First-principles data

According to hybrid DFT (HSE06), a Si vacancy near the interface of SiO₂ on the (1-100) face of 4H-SiC (5.6 Å past interface 2 into 4H-SiC, position bonded to 4 carbon atoms) (remark: one site in one model; a metastable level; the defect moves or rebonds away from this site; this method missed its lab check) has a (+1/0) charge transition level above the VBM of 4H-SiC of 2.08 eV, a depth of the +1/0 charge transition level below the conduction band edge of 4H-SiC of 1.05 eV, a thermodynamic transition level ε(+1/0) relative to the valence band maximum of amorphous SiO₂ of 4.57 eV, a CTL (+1/0) depth below the a-SiO₂ CBM of 2.90 eV, a (0/-1) charge transition level above the VBM of 4H-SiC of 2.06 eV and a depth of the 0/-1 charge transition level below the conduction band edge of 4H-SiC of 1.08 eV.